Relaxed structures from a DFT study of these cases:
- S on N's site with added H near the interface of Si3N4 on the polar faces of GaN
- S on N's site near the interface of Si3N4 on the polar faces of GaN

They can include metastable forms and reference structures, such as a clean host or a free molecule. Learned potentials proposed many of the starting structures, and made any amorphous part.

A periodic cell (Ga75H22N145SSi50, charge +2), relaxed in r2SCAN:
293
Lattice="11.4786 0 0 -0.4415 11.4701 0 -0.2932 -0.2245 23.9293" pbc="T T T"
H 7.221 10.357 0.015
N 10.156 1.244 0.438
N 0.032 6.629 0.536
N 9.182 4.409 0.671
N 1.691 0.442 0.81
N 6.981 1.981 0.781
N 3.834 2.72 0.833
N 0.762 3.57 0.823
N 6.123 4.988 0.751
N 2.171 8.857 0.791
N 10.529 9.643 0.772
N 4.295 11.097 0.778
N 3.055 5.777 0.852
N 8.294 7.352 0.9
N 5.242 8.082 0.858
N 7.406 10.422 1.007
Ga 8.726 2.516 1.204
Ga 0.412 1.688 1.315
Ga 1.788 7.035 1.329
Ga 10.127 7.83 1.293
Ga 0.856 10.188 1.316
Ga 9.22 10.991 1.273
Ga 6.504 0.296 1.413
Ga 3.372 0.911 1.436
Ga 5.68 3.185 1.387
Ga 2.579 4.089 1.445
Ga 10.947 4.871 1.391
Ga 7.836 5.555 1.427
Ga 4.748 6.265 1.388
Ga 6.977 8.614 1.483
Ga 3.909 9.344 1.473
N 8.774 2.535 3.236
N 0.375 1.753 3.303
N 10.964 4.82 3.316
N 1.704 7.1 3.325
N 10.098 7.832 3.279
N 0.842 10.133 3.304
N 9.202 10.955 3.314
N 6.502 0.221 3.373
N 3.465 0.957 3.395
N 5.646 3.267 3.356
N 2.57 4.011 3.395
N 7.862 5.546 3.352
N 4.811 6.321 3.368
N 6.971 8.607 3.399
N 3.903 9.371 3.4
Ga 10.57 9.637 3.821
Ga 10.1 1.32 3.883
Ga 7.001 2.01 3.935
Ga -0.027 6.578 3.943
Ga 8.31 7.331 3.933
Ga 7.375 10.414 3.892
Ga 1.683 0.455 3.961
Ga 3.896 2.742 4.011
Ga 0.813 3.517 3.978
Ga 9.204 4.286 3.959
Ga 6.091 5.032 3.998
Ga 3.027 5.811 3.96
Ga 5.21 8.082 4.034
Ga 2.122 8.866 4.002
Ga 4.325 11.166 4.04
N 10.552 9.67 5.824
N 1.684 0.458 5.95
N 10.103 1.29 5.893
N 7.01 1.989 5.918
N 0.813 3.513 5.942
N 9.215 4.29 5.923
N 6.111 5.034 5.947
N 3.022 5.81 5.936
N -0.045 6.566 5.902
N 8.303 7.345 5.889
N 7.41 10.407 5.895
N 3.901 2.747 5.967
N 5.218 8.103 5.977
N 2.111 8.885 5.968
Ga 9.19 10.96 5.97
N 4.342 11.163 5.991
Ga 10.093 7.865 6.272
Ga 7.873 5.552 6.542
Ga 6.549 0.224 6.595
Ga 3.45 0.973 6.609
Ga 0.398 1.741 6.614
Ga 8.748 2.516 6.578
Ga 5.669 3.246 6.579
Ga 2.583 4.029 6.591
Ga 10.984 4.784 6.572
Ga 4.784 6.301 6.587
Ga 1.721 7.088 6.58
Ga 6.987 8.623 6.561
Ga 3.886 9.378 6.604
Ga 0.81 10.168 6.624
H 9.44 10.633 7.898
N 8.762 2.515 8.531
N 5.673 3.221 8.532
N 11.013 4.744 8.535
N 7.855 5.538 8.489
N 4.813 6.287 8.54
N 1.774 7.081 8.533
S 10.125 7.97 8.541
N 6.95 8.649 8.514
N 3.875 9.37 8.546
N 6.566 0.189 8.559
N 3.472 0.978 8.566
N 0.4 1.716 8.591
N 2.591 4.017 8.556
N 0.841 10.188 8.616
N 9.233 10.932 8.845
Ga 9.21 4.315 9.147
Ga 10.099 1.325 9.243
Ga 6.998 1.978 9.2
Ga 3.914 2.751 9.224
Ga 6.111 4.982 9.168
Ga 3.064 5.784 9.21
Ga 0.139 6.417 9.232
Ga 8.085 7.282 9.215
Ga 5.185 8.091 9.151
Ga 4.326 11.145 9.186
Ga 1.763 0.481 9.3
Ga 0.865 3.483 9.257
Ga 2.143 8.863 9.252
Ga 7.396 10.385 9.269
Ga 10.709 9.931 9.606
N 9.204 4.347 11.065
N 6.146 4.978 11.116
N -0.035 6.61 11.105
N 8.325 7.371 11.083
N 5.248 8.048 11.083
N 4.284 11.093 11.119
N 10.067 1.251 11.171
N 7 1.962 11.161
N 3.904 2.755 11.174
N 0.838 3.517 11.249
N 3.016 5.798 11.151
N 2.147 8.833 11.204
N 7.43 10.396 11.213
N 1.723 0.422 11.273
N 10.582 9.769 11.5
Ga 6.469 0.168 11.75
Ga 8.77 2.574 11.73
Ga 10.966 4.839 11.71
Ga 4.806 6.25 11.727
Ga 5.669 3.212 11.8
Ga 7.864 5.604 11.77
Ga 10.097 7.877 11.772
Ga 6.983 8.595 11.763
Ga 3.941 9.284 11.781
Ga 3.496 0.968 11.884
Ga 0.365 1.706 11.888
Ga 2.617 4.047 11.945
Ga 1.704 7.046 11.866
Ga 9.105 11.035 11.986
Ga 0.988 10.115 12.122
H 0.228 1.496 13.417
H 3.708 1.101 13.453
N 6.108 0.01 13.574
N 8.947 2.949 13.574
N 10.8 5.186 13.62
N 5.023 6.097 13.613
N 6.988 8.272 13.627
N 8.08 5.762 13.668
N 9.999 7.794 13.652
N 2.958 4.274 13.809
N 1.411 7.127 13.768
N 4.071 8.675 13.762
N 5.588 3.128 13.878
N 9.037 -0.013 13.966
N 1.601 9.815 13.998
H 6.56 3.383 14.098
H -0.014 4.517 14.052
Si 9.154 4.565 14.123
Si 8.404 7.408 14.185
Si 5.5 7.599 14.226
H 4.273 9.609 14.155
Si -0.208 6.825 14.298
Si 4.564 4.644 14.375
H 0.462 2.643 14.482
Si 2.402 8.325 14.519
H 9.336 10.964 14.53
Si 5.617 1.335 14.621
Si 6.963 11.171 14.648
Si 8.844 1.72 14.747
N 0.561 3.393 15.169
N 7.27 1.37 15.311
Si 2.185 3.901 15.284
Si 0.909 10.596 15.284
N 1.53 0.802 15.517
N 10.68 10.636 15.689
N 9.21 4.311 15.783
N 4.666 0.453 15.921
N 10.112 1.829 15.926
N 3.384 2.733 15.853
N 5.7 7.638 15.929
N 8.477 7.853 15.877
N 6.592 10.163 15.943
N -0.379 6.781 16.036
N 4.72 4.829 16.099
Si 10.629 3.451 16.202
N 2.815 8.033 16.194
Si -0.09 0.797 16.301
Si 3.03 1.173 16.292
H 9.045 5.095 16.403
N 1.962 5.253 16.405
Si 7.045 8.579 16.464
Si 9.813 7.577 16.921
Si 4.386 7.92 16.93
N 1.296 10.02 16.914
Si 5.277 10.857 16.942
Si 4.55 3.338 16.997
H 6.444 2.066 17.089
Si 3.456 5.39 17.216
Si 0.513 5.744 17.174
Si -0.358 10.188 17.315
N 4.255 9.571 17.549
N 11.091 4.203 17.635
Si 2.519 9.163 17.627
N 5.706 2.357 17.735
H 6.817 6.039 17.85
N 2.596 1.347 17.934
N -0.135 0.307 18.016
N 10.309 8.908 17.956
N 9.404 6.424 18.103
N 4.073 6.689 18.119
N 6.862 0.112 18.185
N 3.501 3.996 18.206
N 7.092 8.759 18.17
H 2.053 0.605 18.349
N 0.614 6.742 18.604
H 8.741 2.136 18.67
Si 7.932 5.983 18.808
Si 2.674 2.726 18.941
Si 7.379 10.352 18.894
N 9.648 2.198 19.126
Si 10.068 3.879 19.069
Si 5.921 1.265 19.164
N 8.361 4.417 19.346
Si 10.365 0.677 19.424
Si 10.574 6.505 19.387
N 2.115 8.844 19.352
N 8.985 10.664 19.514
Si 6.506 8.116 19.733
Si 10.117 9.291 19.66
Si 4.284 6.268 19.841
N 4.982 -0.077 19.961
N 1.301 3.022 19.967
Si 1.615 7.262 19.955
N 3.817 2.292 20.123
N 10.934 4.972 20.091
N 5.436 4.893 20.176
N 2.573 5.852 20.284
N 7.503 6.854 20.262
N 9.906 7.765 20.33
N 4.899 7.915 20.289
N 6.644 9.746 20.329
N 6.406 2.462 20.383
Si 7.118 4.027 20.438
N 2.147 0.312 20.511
Si 1.137 4.649 20.613
N -0.023 9.882 20.617
Si 1.721 10.058 20.596
Si 3.779 0.735 20.796
Si 4.9 3.358 20.757
Si 4.785 9.727 20.812
N 10.993 0.931 21.137
Si 1.135 1.591 21.052
H -0.382 10.698 21.128
Si 8.698 7.372 21.476
H 0.174 8.234 21.53
N 0.713 7.368 21.572
N 3.14 9.868 21.69
Si 7.265 10.09 21.922
N 8.365 0.284 22.143
N 7.363 4.301 22.175
N 0.784 4.83 22.324
N 8.215 8.746 22.337
H 7.554 0.84 22.442
N 4.513 3.638 22.413
N 9.55 6.026 22.367
N 5.535 10.144 22.419
N 4.079 0.938 22.475
Si 9.803 1.263 22.475
N 1.676 2.297 22.536
N 10.121 3.034 22.512
H 5.495 6.13 22.558
Si -0.159 6.234 22.636
Si 8.97 4.398 22.821
Si 5.783 4.728 22.925
Si 3.426 2.406 23.037
Si 0.383 3.352 23.028
Si 4.05 10.826 22.953
H 1.956 8.622 23.698
H 10.141 9.403 23.679
H 7.951 7.272 23.816
H 4.962 7.907 23.766

A periodic cell (Ga75H22N145SSi50, charge +2), relaxed in r2SCAN:
293
Lattice="11.4786 0 0 -0.4415 11.4701 0 -0.2932 -0.2245 23.9293" pbc="T T T"
H 7.193 10.326 0.015
N 10.151 1.234 0.438
N 0.023 6.627 0.547
N 9.176 4.399 0.682
N 1.676 0.437 0.836
N 6.983 1.968 0.798
N 3.829 2.714 0.838
N 0.754 3.561 0.835
N 6.118 4.981 0.758
N 2.158 8.858 0.812
N 10.525 9.636 0.774
N 4.293 11.094 0.784
N 3.047 5.773 0.859
N 8.29 7.355 0.926
N 5.246 8.081 0.879
N 7.399 10.411 1
Ga 8.729 2.497 1.236
Ga 0.391 1.678 1.349
Ga 1.78 7.032 1.341
Ga 10.123 7.838 1.329
Ga 9.214 10.978 1.284
Ga 6.514 0.279 1.443
Ga 3.363 0.903 1.445
Ga 5.679 3.172 1.394
Ga 10.942 4.868 1.401
Ga 7.833 5.553 1.436
Ga 4.741 6.263 1.392
Ga 0.834 10.184 1.354
Ga 2.572 4.083 1.453
Ga 6.978 8.622 1.529
Ga 3.902 9.341 1.479
N 0.344 1.74 3.335
N 8.784 2.504 3.265
N 10.957 4.822 3.325
N 1.692 7.095 3.336
N 10.091 7.847 3.313
N 0.81 10.127 3.339
N 9.201 10.949 3.273
N 6.519 0.2 3.401
N 3.461 0.948 3.402
N 5.639 3.256 3.36
N 2.557 4.004 3.403
N 7.857 5.537 3.362
N 4.801 6.319 3.37
N 6.975 8.623 3.442
N 3.889 9.368 3.404
Ga 7.001 1.999 3.942
Ga 8.305 7.327 3.948
Ga 10.521 9.677 3.911
Ga 1.672 0.452 3.969
Ga 10.079 1.241 3.976
Ga 3.887 2.734 4.01
Ga 0.794 3.505 3.983
Ga 9.202 4.264 3.956
Ga 6.079 5.024 3.99
Ga 3.016 5.806 3.962
Ga -0.043 6.584 3.956
Ga 5.204 8.085 4.031
Ga 2.105 8.866 4.004
Ga 7.444 10.435 3.981
Ga 4.331 11.159 4.041
N 6.999 1.988 5.925
N 9.211 4.275 5.921
N 6.087 5.024 5.938
N 3.008 5.806 5.943
N -0.06 6.564 5.922
N 8.288 7.333 5.909
N 10.519 9.677 5.888
N 7.451 10.421 5.95
N 1.676 0.457 5.958
N 10.083 1.228 5.955
N 3.885 2.742 5.967
N 0.799 3.511 5.952
N 5.195 8.098 5.974
N 2.104 8.879 5.97
N 4.334 11.159 5.995
Ga 10.079 7.871 6.288
Ga 7.856 5.525 6.503
Ga 6.964 8.643 6.523
Ga 6.55 0.213 6.585
Ga 3.439 0.967 6.599
Ga 0.371 1.733 6.609
Ga 8.75 2.496 6.57
Ga 5.655 3.235 6.567
Ga 2.567 4.022 6.584
Ga 10.971 4.782 6.573
Ga 4.772 6.299 6.575
Ga 1.708 7.087 6.574
Ga 3.871 9.378 6.595
Ga 0.793 10.16 6.607
Ga 9.206 10.923 6.597
N 7.814 5.487 8.45
N 8.741 2.526 8.535
N 5.644 3.208 8.526
N 4.799 6.29 8.539
N 1.758 7.087 8.54
N 6.896 8.673 8.483
N 3.847 9.376 8.546
N 6.547 0.195 8.559
N 3.459 0.975 8.562
N 0.385 1.723 8.6
N 2.572 4.019 8.558
N 10.997 4.755 8.552
S 10.06 7.937 8.591
N 0.827 10.189 8.608
N 9.2 10.968 8.585
Ga 9.191 4.31 9.135
Ga 6.077 4.958 9.149
Ga 7.963 7.249 9.066
Ga 5.153 8.104 9.136
Ga 10.064 1.293 9.198
Ga 6.983 1.978 9.183
Ga 3.891 2.746 9.209
Ga 3.051 5.783 9.192
Ga 0.126 6.431 9.225
Ga 2.117 8.875 9.24
Ga 7.438 10.412 9.194
Ga 4.319 11.149 9.17
Ga 1.747 0.486 9.275
Ga 0.845 3.484 9.25
Ga 10.606 9.992 9.437
N 8.096 7.249 10.972
H 9.109 7.243 11.005
N 10.063 1.265 11.144
N 9.192 4.364 11.064
N 6.098 4.94 11.106
N 3.025 5.79 11.143
N -0.013 6.64 11.123
N 5.243 8.049 11.076
N 4.286 11.097 11.112
N 6.996 1.961 11.156
N 3.887 2.759 11.166
N 2.146 8.843 11.207
N 7.455 10.394 11.17
N 1.746 0.477 11.26
N 0.823 3.545 11.252
N 10.613 9.882 11.417
Ga 6.48 0.163 11.726
Ga 8.768 2.576 11.711
Ga 10.95 4.858 11.716
Ga 4.807 6.247 11.718
Ga 6.963 8.63 11.746
Ga 5.646 3.186 11.795
Ga 7.785 5.512 11.786
Ga 3.949 9.295 11.77
Ga 3.517 0.987 11.873
Ga 0.353 1.728 11.869
Ga 2.608 4.043 11.944
Ga 1.772 7.037 11.869
Ga 10.578 8.106 11.973
Ga 9.095 11.072 11.966
Ga 1.067 10.213 12.085
H 3.748 1.108 13.45
H 0.214 1.496 13.398
N 6.116 -0.005 13.556
N 8.947 2.957 13.563
N 10.809 5.188 13.63
N 5.033 6.096 13.605
N 6.997 8.275 13.602
N 8.105 5.777 13.651
N 10.033 7.811 13.691
N 2.951 4.286 13.808
N 1.408 7.147 13.763
N 4.077 8.682 13.754
N 5.579 3.123 13.869
N 9.04 -0.008 13.953
N 1.602 9.833 13.982
H 6.552 3.37 14.089
H -0.011 4.504 14.054
Si 9.16 4.566 14.124
H 4.288 9.616 14.143
Si 8.406 7.419 14.171
Si 5.504 7.601 14.217
Si -0.183 6.793 14.343
Si 4.561 4.644 14.371
H 0.462 2.635 14.487
Si 2.411 8.346 14.517
H 9.341 10.973 14.517
Si 5.604 1.321 14.601
Si 6.965 11.172 14.64
Si 8.839 1.724 14.737
N 0.557 3.393 15.165
N 7.264 1.37 15.291
Si 2.183 3.899 15.285
Si 0.904 10.6 15.28
N 1.523 0.805 15.514
N 10.677 10.632 15.685
N 3.381 2.73 15.845
N 9.208 4.312 15.782
N 4.662 0.446 15.909
N 10.107 1.827 15.918
N 5.705 7.641 15.918
N 8.481 7.851 15.866
N 6.598 10.163 15.935
N 4.717 4.827 16.093
N -0.377 6.767 16.056
Si 10.626 3.446 16.205
N 2.817 8.035 16.184
Si -0.099 0.792 16.303
Si 3.026 1.172 16.29
H 9.038 5.089 16.409
N 1.958 5.251 16.405
Si 7.049 8.58 16.463
Si 9.808 7.572 16.93
Si 4.388 7.919 16.924
N 1.295 10.013 16.905
Si 5.279 10.856 16.939
Si 4.546 3.334 16.993
H 6.44 2.061 17.085
Si 3.455 5.387 17.215
Si 0.514 5.728 17.196
Si -0.36 10.183 17.315
N 4.256 9.569 17.541
N 11.088 4.193 17.639
Si 2.519 9.161 17.629
N 5.7 2.35 17.728
H 6.817 6.031 17.847
N 2.592 1.346 17.93
N -0.14 0.302 18.014
N 10.307 8.903 17.956
N 9.4 6.417 18.105
N 4.072 6.689 18.113
N 6.857 0.11 18.182
N 3.498 3.992 18.2
N 7.093 8.756 18.166
H 2.059 0.601 18.352
N 0.611 6.736 18.612
H 8.726 2.13 18.699
Si 7.927 5.975 18.813
Si 2.674 2.722 18.944
Si 7.376 10.351 18.896
N 9.647 2.191 19.125
Si 10.063 3.871 19.078
Si 5.91 1.263 19.166
N 8.359 4.41 19.349
N 2.111 8.841 19.35
Si 10.363 0.672 19.432
Si 10.569 6.498 19.396
N 8.983 10.66 19.512
Si 6.505 8.113 19.736
Si 10.112 9.286 19.665
Si 4.283 6.264 19.843
N 4.977 -0.083 19.957
N 1.304 3.019 19.972
Si 1.612 7.259 19.965
N 3.826 2.282 20.112
N 10.933 4.964 20.094
N 5.432 4.888 20.172
N 2.573 5.849 20.285
N 7.499 6.848 20.261
N 9.899 7.76 20.332
N 4.896 7.913 20.284
N 6.642 9.743 20.329
N 6.405 2.458 20.381
Si 7.117 4.022 20.446
N 2.143 0.31 20.509
Si 1.134 4.643 20.626
N -0.026 9.879 20.613
Si 1.719 10.057 20.598
Si 3.777 0.727 20.8
Si 4.898 3.354 20.76
Si 4.781 9.724 20.816
N 10.99 0.926 21.141
Si 1.131 1.587 21.059
H -0.385 10.693 21.129
Si 8.693 7.363 21.484
H 0.169 8.227 21.535
N 0.707 7.361 21.575
N 3.137 9.868 21.689
Si 7.262 10.087 21.927
N 8.362 0.28 22.143
N 7.359 4.295 22.18
N 0.777 4.823 22.333
N 8.206 8.738 22.335
N 4.508 3.632 22.413
N 9.545 6.018 22.37
N 5.53 10.14 22.415
H 7.555 0.827 22.468
N 4.076 0.935 22.475
Si 9.799 1.255 22.494
N 1.672 2.292 22.541
N 10.117 3.029 22.516
H 5.488 6.121 22.56
Si -0.165 6.229 22.652
Si 8.965 4.389 22.834
Si 5.778 4.722 22.935
Si 3.422 2.401 23.045
Si 0.376 3.344 23.041
Si 4.049 10.824 22.963
H 1.93 8.631 23.719
H 10.154 9.387 23.681
H 7.947 7.289 23.843
H 4.984 7.913 23.788

A periodic cell (Ga75H22N145SSi50, charge +2), relaxed in r2SCAN:
293
Lattice="11.4786 0 0 -0.4415 11.4701 0 -0.2932 -0.2245 23.9293" pbc="T T T"
H 7.196 10.322 0.012
N 10.157 1.233 0.434
N 0.029 6.625 0.543
N 9.18 4.398 0.678
N 1.685 0.434 0.83
N 6.989 1.964 0.799
N 3.836 2.712 0.837
N 0.76 3.56 0.832
N 6.124 4.979 0.756
N 2.168 8.854 0.807
N 10.533 9.633 0.769
N 4.299 11.093 0.785
N 3.057 5.769 0.858
N 8.297 7.352 0.922
N 5.253 8.077 0.878
N 7.405 10.408 0.997
Ga 8.735 2.495 1.233
Ga 0.399 1.674 1.341
Ga 1.789 7.028 1.334
Ga 10.13 7.836 1.324
Ga 0.843 10.18 1.346
Ga 9.219 10.975 1.279
Ga 6.52 0.275 1.443
Ga 3.37 0.901 1.443
Ga 5.686 3.171 1.394
Ga 2.579 4.08 1.45
Ga 10.946 4.864 1.397
Ga 7.838 5.551 1.433
Ga 4.751 6.259 1.395
Ga 6.985 8.619 1.526
Ga 3.911 9.338 1.479
N 0.353 1.728 3.328
N 8.791 2.498 3.263
N 10.964 4.811 3.322
N 1.705 7.087 3.33
N 10.101 7.84 3.309
N 0.822 10.12 3.331
N 9.207 10.943 3.269
N 6.529 0.192 3.402
N 3.471 0.942 3.4
N 5.65 3.252 3.362
N 2.569 3.995 3.399
N 7.865 5.532 3.357
N 4.815 6.312 3.374
N 6.985 8.617 3.437
N 3.902 9.36 3.405
Ga 7.009 1.99 3.941
Ga -0.031 6.573 3.943
Ga 8.312 7.321 3.942
Ga 10.532 9.674 3.9
Ga 1.682 0.443 3.964
Ga 10.086 1.234 3.971
Ga 3.899 2.726 4.009
Ga 0.806 3.492 3.972
Ga 9.204 4.258 3.954
Ga 6.094 5.018 3.998
Ga 3.029 5.797 3.955
Ga 5.218 8.079 4.037
Ga 2.116 8.858 3.998
Ga 7.452 10.424 3.984
Ga 4.34 11.151 4.041
N 7.006 1.976 5.925
N 0.816 3.489 5.94
N 9.208 4.268 5.921
N 6.109 5.019 5.949
N 3.026 5.791 5.937
N -0.044 6.544 5.91
N 8.302 7.326 5.898
N 10.532 9.672 5.874
N 1.689 0.442 5.953
N 10.091 1.218 5.951
N 3.901 2.731 5.968
N 5.216 8.088 5.983
N 2.118 8.866 5.966
N 7.458 10.404 5.955
N 4.343 11.148 5.995
Ga 10.095 7.862 6.256
Ga 10.977 4.752 6.534
Ga 7.873 5.538 6.531
Ga 6.559 0.199 6.585
Ga 3.449 0.955 6.601
Ga 0.382 1.713 6.602
Ga 8.756 2.484 6.566
Ga 5.67 3.229 6.571
Ga 2.582 4.009 6.578
Ga 4.787 6.289 6.579
Ga 1.727 7.072 6.556
Ga 6.989 8.623 6.551
Ga 3.886 9.366 6.594
Ga 0.804 10.146 6.603
Ga 9.214 10.91 6.593
N 8.744 2.511 8.532
N 5.662 3.211 8.531
N 10.999 4.684 8.516
N 7.846 5.524 8.486
N 4.809 6.278 8.541
N 1.77 7.056 8.53
S 10.111 7.925 8.538
N 6.938 8.642 8.513
N 3.864 9.356 8.546
N 6.55 0.183 8.559
N 3.466 0.963 8.565
N 0.396 1.692 8.593
N 2.587 4.003 8.554
N 0.839 10.165 8.604
N 9.203 10.952 8.577
Ga 9.191 4.294 9.123
Ga 0.122 6.35 9.105
Ga 5.182 8.088 9.138
Ga 10.07 1.275 9.191
Ga 6.988 1.966 9.182
Ga 3.91 2.731 9.211
Ga 0.868 3.445 9.23
Ga 6.105 4.968 9.153
Ga 3.068 5.766 9.194
Ga 8.061 7.273 9.193
Ga 2.133 8.852 9.228
Ga 7.44 10.401 9.201
Ga 4.324 11.134 9.172
Ga 1.755 0.456 9.28
Ga 10.608 9.978 9.438
H 0.392 7.636 10.783
N 10.065 1.258 11.138
N 9.227 4.379 11.05
N 6.156 4.963 11.109
N 3.048 5.761 11.148
N -0.013 6.728 11.054
N 8.283 7.372 11.071
N 5.229 8.044 11.078
N 4.276 11.083 11.113
N 7.004 1.964 11.154
N 3.907 2.734 11.168
N 0.849 3.532 11.233
N 2.123 8.788 11.206
N 7.432 10.399 11.173
N 1.72 0.413 11.264
N 10.549 9.783 11.396
Ga 6.47 0.164 11.728
Ga 8.774 2.578 11.704
Ga 10.972 4.793 11.711
Ga 4.841 6.24 11.719
Ga 6.953 8.616 11.744
Ga 5.67 3.2 11.794
Ga 7.859 5.608 11.761
Ga 9.972 7.962 11.783
Ga 3.929 9.287 11.767
Ga 3.492 0.95 11.88
Ga 0.358 1.693 11.861
Ga 2.638 4.011 11.943
Ga 9.093 11.05 11.943
Ga 1.865 6.992 11.974
Ga 0.956 10.109 12.085
H 3.7 1.095 13.449
H 0.223 1.517 13.396
N 8.96 2.964 13.55
N 6.108 0.014 13.558
N 10.809 5.222 13.581
N 5.019 6.108 13.609
N 9.984 7.824 13.646
N 6.975 8.286 13.615
N 8.08 5.778 13.657
N 2.954 4.291 13.802
N 1.416 7.133 13.796
N 4.056 8.689 13.758
N 9.037 -0.001 13.944
N 5.581 3.135 13.871
H -0.006 4.555 14.034
N 1.569 9.818 13.985
H 6.553 3.387 14.094
Si 9.151 4.579 14.104
H 4.269 9.628 14.138
Si 8.384 7.422 14.187
Si 5.489 7.614 14.224
Si -0.219 6.853 14.293
Si 4.562 4.652 14.373
H 0.457 2.664 14.462
Si 2.396 8.357 14.538
H 9.336 10.977 14.506
Si 5.616 1.338 14.609
Si 6.964 11.18 14.635
Si 8.847 1.729 14.725
N 0.551 3.426 15.135
N 7.273 1.383 15.289
Si 2.18 3.914 15.278
Si 0.892 10.61 15.277
N 1.517 0.817 15.509
N 10.667 10.647 15.687
N 3.372 2.743 15.844
N 9.22 4.335 15.76
N 4.662 0.463 15.909
N 10.111 1.845 15.909
N 5.69 7.654 15.925
N 8.466 7.862 15.875
N 6.59 10.177 15.935
N -0.391 6.794 16.024
N 4.714 4.836 16.094
Si 10.629 3.465 16.188
N 2.806 8.049 16.201
Si -0.102 0.805 16.303
Si 3.021 1.183 16.284
H 9.044 5.111 16.386
N 1.958 5.266 16.398
Si 7.036 8.594 16.464
Si 9.803 7.587 16.922
Si 4.38 7.933 16.935
N 1.288 10.032 16.906
Si 5.276 10.87 16.94
Si 4.541 3.343 16.992
H 6.441 2.078 17.09
Si 3.45 5.397 17.216
Si 0.508 5.755 17.169
Si -0.367 10.197 17.315
N 4.249 9.586 17.545
N 11.089 4.21 17.623
Si 2.511 9.181 17.632
N 5.696 2.362 17.729
H 6.816 6.042 17.842
N 2.591 1.354 17.927
N -0.144 0.317 18.013
N 10.302 8.915 17.953
N 9.4 6.427 18.096
N 4.069 6.696 18.116
N 6.856 0.123 18.182
N 3.492 4 18.199
N 7.084 8.768 18.167
H 2.06 0.607 18.348
N 0.608 6.752 18.595
H 8.723 2.144 18.703
Si 7.927 5.986 18.805
Si 2.673 2.728 18.942
Si 7.372 10.362 18.896
N 9.648 2.205 19.12
Si 10.065 3.884 19.064
Si 5.907 1.272 19.166
N 8.359 4.421 19.342
N 2.108 8.851 19.35
Si 10.361 0.684 19.43
Si 10.57 6.509 19.384
N 8.981 10.671 19.511
Si 6.504 8.121 19.735
Si 10.11 9.295 19.663
Si 4.281 6.271 19.843
N 4.978 -0.077 19.958
N 1.303 3.024 19.969
Si 1.609 7.266 19.954
N 3.827 2.288 20.11
N 10.936 4.975 20.083
N 5.431 4.895 20.171
N 2.568 5.856 20.279
N 7.5 6.856 20.256
N 9.899 7.767 20.326
N 4.896 7.92 20.285
N 6.642 9.751 20.329
N 6.406 2.467 20.378
Si 7.118 4.032 20.441
N 2.143 0.316 20.507
Si 1.133 4.65 20.619
N -0.028 9.886 20.614
Si 1.717 10.062 20.6
Si 3.777 0.733 20.799
Si 4.899 3.361 20.758
Si 4.781 9.73 20.816
N 10.991 0.932 21.138
Si 1.132 1.593 21.056
H -0.388 10.702 21.127
Si 8.694 7.369 21.479
H 0.166 8.231 21.53
N 0.706 7.366 21.568
N 3.136 9.872 21.69
Si 7.263 10.092 21.926
N 8.363 0.285 22.142
N 7.362 4.301 22.176
N 0.778 4.827 22.327
N 8.208 8.743 22.331
N 4.511 3.635 22.412
N 9.547 6.022 22.366
N 5.531 10.144 22.416
H 7.557 0.832 22.469
N 4.078 0.937 22.475
Si 9.801 1.259 22.491
N 1.676 2.296 22.538
N 10.121 3.032 22.514
H 5.491 6.123 22.563
Si -0.164 6.232 22.645
Si 8.968 4.392 22.83
Si 5.781 4.724 22.934
Si 3.426 2.403 23.044
Si 0.38 3.347 23.037
Si 4.05 10.826 22.962
H 1.944 8.628 23.714
H 10.16 9.384 23.677
H 7.953 7.285 23.84
H 4.99 7.907 23.787
